Ba4CuPdSi6 (space group Fmm2)
functional: SevenNet-0 (machine-learned potential)
remark: without LO-TO splitting
top optical phonon: 321 cm⁻¹

In4Al3Sb4As3 (space group Imm2)
functional: DFT (PBEsol)
remark: doubtful: the gap is so narrow that the bands may be inverted
hole mass (harmonic mean over directions): 0.064 m_e